Simulation summary

Calculations on Al substituting for Sn (5-fold site) in Ag4Ba2InSn3 (C222, no. 21) (site fraction 1/9) with HSE yield a near-Fermi-level density of states (DOS, window half-width ≈ 0.4 eV) of 0.440 states/eV per atom.

Calculations on ZrRu (Cmcm) with optPBE-vdW yield a near-Fermi-level density of states (DOS, window half-width ≈ 0.4 eV) of 0.623 states/eV per atom.

With GGA-PBEsol, we obtain for Co2IrTa2 (P4/mbm, no. 127) a near-Fermi-level density of states (DOS, window half-width ≈ 0.4 eV) of 0.862 states/eV per atom.

With r²SCAN+SOC, we obtain for Cu substituting for Zn in TiZnIn2 (P4/mmm) (1 in 8) a near-Fermi-level density of states (DOS, window half-width ≈ 0.4 eV) of 0.350 states/eV per atom.

Calculations on Ir substituting for Pt in L12 Fe3Pt (site fraction 1/8) with r²SCAN+rVV10 yield a near-Fermi-level density of states (DOS, window half-width ≈ 0.4 eV) of 0.844 states/eV per atom, a DOS spin polarization near EF of -73.41 %, a total spin magnetic moment of the cell of 74.97 μB and a maximum local spin moment of 3.098 μB.

With PBEsol+D3(BJ), we obtain for Ga substituting for Cu (site 2 of 3) in eta2-AlCu (C2/m, no. 12) (with 20% gallium) a near-Fermi-level density of states (DOS, window half-width ≈ 0.4 eV) of 0.292 states/eV per atom.

Calculations on Al substituting for B in AlB2-type B2Mo (site fraction 1/16) with r²SCAN yield a near-Fermi-level density of states (DOS, window half-width ≈ 0.4 eV) of 0.460 states/eV per atom.

Calculations on Al3CuLa3Si2 (P31m, no. 157) with HSE03 yield a near-Fermi-level density of states (DOS, window half-width ≈ 0.4 eV) of 0.390 states/eV per atom.